First-principles data

With HSE06 ΔSCF on r2SCAN+rVV10 geometries, we obtain for a C atom (bonded to 2 H, O and C) of intact adsorbed EtOH on fluorinated m-HfO2(-111) at a coverage of 18.3 F atoms nm⁻² (adsorbed at an areal density of 0.76/nm²) (remark: not checked against measurements; the surface is metastable, as it has a lower form; a bond of the surface opens) a core-level C 1s binding-energy shift (relative to C bonded to 2 H, O and C in gaseous EtOH) of 0.59 eV.

Calculations on the reaction C6H13S* → C6H13* + S* at a full inhibitor layer of hexanethiol (bound by HexSH → C6H13S* + ½ H2; 6.1 per nm²) on bare W(110) slab (1.48 nm² surface unit cell) with transition-state theory on optB88-vdW//r2SCAN+rVV10 (remark: r2SCAN+rVV10 missed its lab check on layers' densities and losses; the reference surface relaxed to a lower form) yield a Arrhenius activation energy of the forward reaction (250 °C) of 0.46 eV, a log10 of the rate constant of the forward reaction in s⁻¹ (250 °C) of 8.7 and a log10 of the forward rate per site in s⁻¹, ignoring the reverse reaction (250 °C) of 8.7.

With DFT (PBEsol), we obtain for the band of the Si-O stretch of OH bonded to Si (mixed with the motion of the slab's own bonds; bend of OH bonded to Si; the higher in wavenumber of 2 such; one mode per cell) at the reacting site after the step O-H* + HfCl4 → O-HfCl3* + HCl on α-cristobalite SiO2(101) with 4.9 single silanols per nm² (1.6 nm² cell) (remark: such values missed their lab check in r2SCAN+rVV10; the product may have lower forms) a harmonic wavenumber of 953 cm-1.

Calculations on TiH4 → TiH3 + H (gas phase) with PBE0-D3(BJ)//ωB97X-D3(BJ) (remark: not checked against measurements) yield a bond dissociation energy at 0 K of 2.20 eV.

With DFT (r2SCAN), we obtain for V_O in a-In-Ga-Zn-O (In:Ga:Zn = 1:2:1) (171-atom model no. 2) (remark: a learned potential made the glass; not checked against measurements; the RPA puts such levels lower in energy; corrected for the glass's own relaxation) a transition level below conduction band (+2/0, between each charge's most stable site) of -0.45 eV.

With r2SCAN+rVV10//rev-vdW-DF2, we obtain for dissociation of adsorbed Rh(cyclo[C(CH2)CHCHCHCH]) into Rh* and cyclo[C(CH2)CHCHCHCH]* on Rh(111) (remark: this method puts whole depositions too far uphill; the slab's lower magnetic state isn't used) a reaction energy (each species adsorbed separately) of 0.04 eV.

Calculations on the reaction OH(surface) + 1/2 Br2(g) → Br(surface) + 1/2 O2(g) + 1/2 H2(g) on rearranged form of hydroxylated hexagonal La2O3(0001), with OH, after replacing 10.0 OH per nm² by Br (1.20 nm² cell) with r2SCAN+rVV10 (remark: not checked against measurements; a rebuilt layer, which a real surface needn't reach) yield a mean reaction energy (from zero up to this coverage) of 1.17 eV.

Calculations on the Mo(110) surface reaction Cp → cyclo[CCHCHCHCH] + H (all species adsorbed) with optB88-vdW//rev-vdW-DF2 (remark: not checked against measurements) yield a reaction energy (each species adsorbed separately) of -0.29 eV.

With transition-state theory on r2SCAN+rVV10, we obtain for an individual Mo atom on the (110) surface of Al (remark: this method missed its lab check on barriers; the adatom is metastable, as it's lower once it enters or rearranges the surface; the prefactor is assumed, and may be tenfold off; only a scale, as the barrier is under 3 kT) a rate per path of exchange with a surface atom (250 °C) of 2.5e+11 s⁻¹ and a rate per path of exchange with a surface atom (400 °C) of 4.8e+11 s⁻¹.

With r2SCAN + one-dimensional multiphonon theory with HSE06 coupling, we obtain for osmium on the silicon site in 4H-carborundum (P63mc) (Si(h) site, total magnetization 0 μ_B (q = 0) and 1 μ_B (q = -1)) (remark: such values missed their lab check badly, and real capture can be far faster) a direct multiphonon capture cross-section at 300 K (electron capture at charge 0) of 6.7e-15 cm².

With transition-state theory on HSE06-D3(BJ)//r2SCAN+rVV10 with a ωB97M-V cluster correction, we obtain for the reaction SiH3CH3(g) → SiH3* + CH3* (dissociative adsorption) at the two atoms of one dimer (bare Si and bare Si) on Si(001)-(2×1) with all other surface sites capped by H (surface cell area 2.36 nm²) (remark: r2SCAN+rVV10 missed its lab check on barriers) a log10 of the rate of crossing the barrier in s⁻¹ (from the gas at 1 Torr, per free site, 400 °C) of -4.7, a log10 of the rate of crossing the barrier in s⁻¹ (from the gas at 1 Torr, per free site, 600 °C) of -3.1, a log10 of the rate of crossing the barrier in s⁻¹ (from the gas at 1 Torr, per free site, 800 °C) of -2.0, a log10 of the rate of crossing the barrier in s⁻¹ (from the gas at 1 Torr, per free site, 1000 °C) of -1.2, a log10 of the rate constant of crossing the barrier in s⁻¹ (from the adsorbed state, 400 °C) of 2.3 and a log10 of the rate constant of crossing the barrier in s⁻¹ (from the adsorbed state, 600 °C) of 4.7.

With RPBE//rev-vdW-DF2, we obtain for the reaction SiH2F* → SiHF* + H* on Ru/Si-terminated CsCl-type RuSi(110) (remark: not checked against measurements) a reaction energy (each species adsorbed separately) of 0.28 eV.

Calculations on gaseous P(NMe2)2⁻ (singlet, anion of: bis(dimethylamido)phosphorus) with ωB97X-D3(BJ) yield a P-N distance (center to ligand) of 1.769 Å and a N-P-N angle of 105 degrees.

Calculations on PdLi2 (P6/mmm) with DFT (r2SCAN) (remark: not checked against measurements; the lattice has imaginary phonons at 295 K in one or more functionals) yield a share of the projected density of states at the Fermi level (Li s orbitals) of 48 %, a share of the projected density of states at the Fermi level (Li p orbitals) of 6 %, a share of the projected density of states at the Fermi level (Pd s orbitals) of 17 %, a share of the projected density of states at the Fermi level (Pd p orbitals) of 5 % and a share of the projected density of states at the Fermi level (Pd d orbitals) of 25 %.

With PBE0-D3(BJ), we obtain for gaseous AlH2F a dipole moment of 1.42 D, a HOMO energy of -8.81 eV, a calculated HOMO-LUMO gap of 7.37 eV, a zero-point energy of 40.1 kJ/mol and a standard entropy at 298 K of 241 J/(mol K).

With LAK on r2SCAN geometries, we obtain for an O atom (bonded to 1 In and 3 Zn at 1.92 to 2.11 Å) in amorphous In-Zn mixed oxide with a molar In-to-Zn ratio of 1:3 (defect-free, melt-quenched sample 3) (remark: such values missed their lab check; a learned potential made the glass) a quadrupole coupling C_Q of ¹⁷O of 2.18 MHz.

Calculations on arsenic on the silicon site in β-trisilicon tetranitride (P63/m) (charge -1, atom: N with 2 Si at 1.62 Å, 1.8 Å from the defect) with HSE06 ΔSCF on r2SCAN geometries (remark: such values missed their lab check) yield a core-level N 1s binding-energy shift (relative to the same site in the perfect crystal) of -3.11 eV and a core-level N 1s binding-energy shift (relative to the mean over N's sites in the perfect crystal) of -3.41 eV.

With a collision-limit estimate on CCSD(T)//PBE0-D3(BJ), we obtain for the gas-phase reaction Cu(acac)(SMe2) → Cu(acac) + Me2S (acac: acetylacetonato) (remark: not checked against measurements) a log10 of an upper bound on the high-pressure rate constant in s⁻¹ (200 °C) of 3.9, a log10 of an upper bound on the high-pressure rate constant in s⁻¹ (300 °C) of 6.4 and a log10 of an upper bound on the high-pressure rate constant in s⁻¹ (400 °C) of 8.1.

With RPBE//r2SCAN+rVV10, we obtain for the ligand transfer F* + Al(C2H5)3 → C2H5* + AlF(C2H5)2, which hands C2H5 to a top Ga atom (originally bonded to 3 F and 2 O) on fluorinated β-Ga2O3(010), with 11.6 F per nm² (1.37 nm² cell) (remark: r2SCAN+rVV10 missed its lab check on barriers; the saddle may be that of another motion; the surface is metastable, as it has a lower form) a transition-state energy (relative to the separated reactants) of -0.97 eV, a reverse barrier (from the adsorbed products) of 0.49 eV and an overall barrier (largest rise from any state to a later one, desorption included) of 0.15 eV.

With DFT (r2SCAN), we obtain for H trapped at a vacancy in iridium (Ir) (Fm-3m) (H coordinated by 3 Ir) a shortest H-Ir distance of 1.84 Å and a distance of H from the nearest ideal Ir site (a vacated one) of 1.27 Å.

Calculations on RP-phase Sr3Ti2O7 co-doped with 2 La at the Sr site and 2 Al at the Ti site per 2 f.u. (lowest arrangement found, stress-free, space group Cmcm, the ideal Ruddlesden-Popper cell's axes a ≤ b, single domain at 0 K and fixed strain) with r2SCAN+rVV10 with PBEsol's Born charges and ε∞ (remark: this method missed its lab check) yield a mean static permittivity of 26.8, a static permittivity along a of 30.8, a static permittivity along b of 30.8 and a static permittivity along c of 18.6.

With RPBE//rev-vdW-DF2, we obtain for the surface reaction SiFN(CH3)2* → SiN(CH3)2* + F* on the Ni-terminated δ-Ni2Si(100) surface (axes b < a < c) an activation barrier from the adsorbed reactant of 1.38 eV.

Calculations on a Hf atom (bonded to 4 O) of gaseous tetrakis(tert-butoxo)hafnium (Hf(OtBu)4) (free gas-phase molecule) with HSE06 ΔSCF on r2SCAN+rVV10 geometries (remark: its lab check passed, but lacked some of these elements; its calibration, in a metal, may not carry over; less sure for a transition metal in a compound) yield a core-level Hf 4f7/2 binding energy (from the vacuum level, calibrated to one measured line) of 21.09 eV.

Calculations on the vapor-phase ligand metathesis of AlH(CH3)2 with AlI3 giving AlH(CH3)I and Al(CH3)I2 with ωB97X-D3(BJ) yield a Al-C distance (reacting bond in the first reactant) of 1.95 Å, a Al-C Mayer bond order (reacting bond in the first reactant) of 1.06, a Hirshfeld charge on the Al in the first reactant of 0.55 e, a Al-I distance (reacting bond in the second reactant) of 2.43 Å, a Al-I Mayer bond order (reacting bond in the second reactant) of 1.29 and a Hirshfeld charge on the Al in the second reactant of 0.35 e.

With RPBE, we obtain for a pseudomorphic Ni overlayer on Ti(0001) (remark: the same calculation in r2SCAN+rVV10 missed its lab check on wetting; the slab's magnetism may be an artefact) an energy per atom to add monolayer 1 from the unstrained bulk metal (negative if it wets) of -0.41 eV, an energy per atom to add monolayer 2 from the unstrained bulk metal of 0.75 eV, an energy per atom to add monolayer 3 from the unstrained bulk metal of 0.35 eV, a change in surface energy from the first monolayer, against the bulk metal of -0.86 J/m², a binding energy per atom of the first monolayer against free atoms (positive if bound) of 4.54 eV and an energy per atom to bury the first monolayer under the substrate's top layer of 0.29 eV.

With r2SCAN ΔSCF on r2SCAN+rVV10 geometries, we obtain for a B atom (bonded to 3 Cl, and to O of the surface) of intact adsorbed BCl3 on bare MgO(100) (coverage 0.71 per nm²) (remark: not checked against measurements; a bond of the surface opens) a core-level B 1s binding-energy shift (relative to B bonded to 3 Cl in gaseous BCl3) of -2.59 eV, an initial-state part of the B 1s shift (relative to B bonded to 3 Cl in gaseous BCl3) of -1.46 eV and a final-state (screening) part of the B 1s shift (relative to B bonded to 3 Cl in gaseous BCl3) of -1.13 eV.

Calculations on Mg on Cu's site at the top of the slip by 1/2[1-10] on (110) in Cu (Fm-3m) with DFT (r2SCAN) yield a Bader charge of Mg (on the site nearest the fault plane) of 1.58 e, a distance from Mg to its nearest atom (on the site nearest the fault plane) of 2.41 Å, a Bader charge of Mg (far from the fault) of 1.59 e, a distance from Mg to its nearest atom (far from the fault) of 2.58 Å and a relaxation volume (far from the fault) of 5.3 Å³.

Calculations on CsCl-type CdSc (relaxed using the r2SCAN functional) with hybrid DFT (HSE06) yield a ballistic conductance per area (across the (001) plane) of 0.543 ×10¹⁵ S/m², a ballistic conductance per area (across the (110) plane) of 0.635 ×10¹⁵ S/m² and a ballistic conductance per area (across the (111) plane) of 0.670 ×10¹⁵ S/m².

With DFT (r2SCAN), we obtain for interstitial H in amorphous In-Ga-Zn oxide (In:Ga:Zn = 5:1:3) (mean over O sites bonded to 3 In + 1 Ga) (remark: a learned potential made the glass; not checked against measurements) an energy relative to the average O site (charge +1) of 0.22 eV.

With r2SCAN+rVV10, we obtain for polar orthorhombic (Pca21) Hf0.5Zr0.5O2 with uncompensated vacancies on 1.56% of the O sites ((111) film at -2% biaxial strain, one quasi-random Hf16Zr16O63 cell) a volume per cation site of 32.67 Å³, a mean polar displacement of the anions from their fluorite sites of 0.308 Å and a mean in-plane stress (positive if tensile) of -8.5 GPa.

With rev-vdW-DF2//r2SCAN+rVV10, we obtain for the reaction SiMe3(NMe2) → SiMe3* + NMe2* (dissociative adsorption) on bare (0001)-oriented α-Al2O3 substrate (surface cell area 1.37 nm²) (remark: not checked against measurements) an adsorption energy before reaction (negative if bound) of -2.14 eV, a reaction energy (from the separated reactants to the product) of -1.15 eV and a reaction energy (from the separated reactants to the product, at the best site found) of -1.20 eV.

With HSE06 on r2SCAN geometries, we obtain for an O atom (bonded to 1 Ga and 2 Zn; 2.62 Å from the defect) at an O vacancy holding one H (charge +1; as H on metal; the missing O was bonded to 1 In, 1 Ga and 2 Zn; nearest metals Zn at 2.1 Å, Ga at 2.1 Å, In at 2.1 Å, Zn at 2.3 Å and Zn at 3.3 Å) in amorphous InGaZnO4 (remark: such values missed their lab check; a learned potential made the glass) a quadrupole coupling C_Q of ¹⁷O of 4.63 MHz.